Relaxed structures from a DFT study of a free-standing (111) film of 5 cation layers cut from non-polar orthorhombic (Pbcn) HfO2; indexed on a 4.9 × 5.7 × 5.2 Å cell, with 2 × (O replaced by NH) on each face per 48 Å² cell

They can include metastable forms, forms that only their symmetry keeps from distorting, and reference structures, such as a clean host or a free molecule. Many lattices were held, and may come from another functional. Learned potentials proposed many of the starting structures, and made any amorphous part.

A film (4 H, 20 Hf, 4 N and 36 O atoms), relaxed in r2SCAN+rVV10:
64
Lattice="7.1478 0 0 -3.3584 6.7313 0 0 0 29.2" pbc="T T F"
H 2.807 1.176 6.991
H -0.331 6.328 7.24
N 2.907 0.481 7.734
O 0.647 2.358 7.897
O 4.911 2.995 8.092
N 2.975 6.34 8.324
Hf 0.879 0.617 8.821
Hf 4.791 0.994 8.865
Hf -0.455 3.552 9.085
Hf 3.424 4.348 9.089
O -1.816 5.227 9.436
O 1.398 4.279 9.566
O -0.675 1.748 10.001
O 3.592 2.458 10.097
O 4.269 0.018 10.545
O 1.477 0.707 10.855
O 3.302 5.073 11.034
O -0.502 3.977 11.274
Hf 1.32 5.011 11.568
Hf -1.979 5.467 11.708
Hf 3.29 1.476 11.808
Hf -0.037 1.889 12.008
O 1.797 2.931 12.286
O 5.157 1.78 12.521
O -0.219 6.203 12.694
O 0.361 0.171 12.999
O 4.682 4.412 13.399
O 1.916 5.169 13.631
O -0.152 2.836 13.897
O 3.203 1.727 14.086
Hf 5.046 2.709 14.469
Hf 1.733 3.213 14.51
Hf 3.688 5.866 14.689
Hf 0.376 6.37 14.73
O 5.577 0.621 15.112
O -1.574 6.243 15.302
O 3.506 3.91 15.567
O 0.739 4.667 15.8
O 1.271 2.177 16.2
O 5.64 2.876 16.504
O 3.623 0.568 16.677
O 3.625 6.148 16.913
Hf 1.669 0.459 17.19
Hf 5.49 0.871 17.39
Hf 0.253 3.612 17.491
Hf 4.101 4.068 17.631
O -1.225 5.102 17.924
O 2.119 4.007 18.164
O 0.155 1.641 18.344
O 4.51 2.33 18.653
O 1.83 6.621 19.102
O 2.307 0.599 19.197
O 4.023 4.799 19.633
O 0.09 3.852 19.762
Hf 1.998 4.731 20.109
Hf -1.271 5.527 20.114
Hf 3.989 1.353 20.333
Hf 0.752 1.73 20.378
N 2.445 2.739 20.874
O 0.51 6.084 21.105
O -2.374 6.721 21.302
N 5.872 1.869 21.464
H 5.752 2.754 21.956
H 5.971 1.176 22.209

A film (4 H, 20 Hf, 4 N and 36 O atoms), relaxed in r2SCAN+rVV10:
64
Lattice="7.1478 0 0 -3.3584 6.7313 0 0 0 31.5" pbc="T T F"
H 4.425 3.282 7.016
H 3.062 2.432 7.409
N 3.798 3.026 7.768
O 0.428 6.353 8.876
O 1.377 1.746 9.004
O 3.835 5.847 9.289
Hf -1.43 6.636 9.523
O -1.288 4.187 9.555
Hf 3.872 3.633 9.698
Hf 0.313 3.104 10.038
Hf 2.026 6.488 10.011
N 1.935 4.306 10.327
O 4.083 1.724 10.586
O -0.364 1.397 10.983
O -1.159 6.533 11.489
O 4.046 4.214 11.989
O 1.672 6.336 12.007
O -0.02 3.803 12.26
Hf 3.664 1.134 12.47
Hf 2.084 4.398 12.478
O 2.008 2.294 12.788
Hf 0.022 1.65 12.948
Hf -1.546 5.079 12.923
O 5.215 1.953 13.496
O -3.018 6.522 13.626
O -0.209 6.388 13.938
O 2.223 4.615 14.53
O -2.037 4.412 14.827
O 0.183 2.374 14.976
Hf 3.671 5.864 15.537
O 3.33 1.966 15.618
Hf 5.334 2.528 15.571
O 5.457 0.388 15.881
Hf 0.094 6.557 15.927
Hf 1.757 3.221 15.961
O -1.902 6.71 16.523
O 0.317 4.672 16.672
O 3.205 4.47 16.968
O 5.637 2.696 17.56
O 1.298 2.563 17.872
O 3.572 0.4 18.002
Hf 1.617 0.703 18.551
Hf -0.174 4.005 18.576
O 6.778 0.06 18.711
Hf 5.122 1.219 19.028
Hf 3.344 4.687 19.02
O -1.7 5.282 19.238
O 3.755 2.748 19.492
O 1.382 4.87 19.509
O -0.561 2.552 20.009
O 2.004 0.956 20.516
O 4.704 0.629 20.912
N 3.492 4.778 21.172
Hf 3.401 2.597 21.487
Hf -2.033 5.98 21.461
Hf 1.555 5.451 21.8
O -0.432 4.897 21.943
Hf -0.291 2.448 21.975
O 1.592 3.237 22.209
O 0.261 0.607 22.495
O 4.999 2.731 22.623
N 1.631 6.058 23.73
H 2.367 6.654 24.087
H 1.008 5.8 24.484

A film (4 H, 20 Hf, 4 N and 36 O atoms), relaxed in r2SCAN+rVV10:
64
Lattice="7.1478 0 0 -3.3584 6.7313 0 0 0 30.1" pbc="T T F"
H 2.351 2.08 6.981
H 0.59 6.025 7.076
O 6.174 1.632 7.769
N 2.104 2.518 7.866
N 0.367 6.236 8.05
O 3.626 5.682 8.605
Hf 0.227 2.88 8.754
O -1.474 4.144 8.908
Hf -1.492 6.142 8.899
Hf 5.436 0.315 9.035
Hf 3.513 3.572 9.123
O 4.147 1.795 9.919
O 1.681 3.919 9.881
O -0.025 1.48 10.184
O -1.111 6.439 10.778
O 1.734 6.387 11.067
O 3.907 4.288 11.208
Hf 3.686 1.076 11.802
Hf 1.926 4.52 11.827
O -0.066 3.86 11.921
Hf 0.098 1.739 12.216
O 2.081 2.295 12.161
Hf -1.665 5.052 12.261
O 5.235 1.936 12.766
O -3.023 6.571 12.944
O -0.174 6.359 13.224
O 2.233 4.625 13.841
O -2.083 4.41 14.157
O 0.185 2.33 14.31
O 3.353 1.955 14.907
Hf 5.352 2.517 14.865
Hf 3.648 5.897 14.86
O 5.43 0.396 15.193
Hf 1.777 3.185 15.24
Hf 0.072 6.565 15.236
O 1.449 0.021 15.79
O 0.359 4.672 15.943
O 3.192 4.457 16.258
O 5.598 2.724 16.876
O 1.299 2.512 17.156
O 3.547 0.415 17.333
Hf -0.058 4.03 17.84
O 6.702 0.056 17.939
Hf 1.536 0.612 17.884
O -1.658 5.223 18.179
Hf 5.097 1.275 18.298
Hf 3.499 4.562 18.273
O 1.517 4.794 18.892
O 3.69 2.695 19.033
O -0.612 2.642 19.322
O 1.66 0.871 19.916
O 4.635 0.555 20.181
O 3.743 5.163 20.219
Hf 1.911 5.509 20.976
Hf 3.346 2.036 21.065
Hf -0.233 2.937 21.201
O -0.25 4.936 21.191
Hf -1.951 6.201 21.346
O 1.798 3.399 21.494
N 5.056 2.848 22.05
N 3.32 6.564 22.234
O 2.609 0.718 22.33
H 4.833 3.061 23.023
H 6.432 0.27 23.119
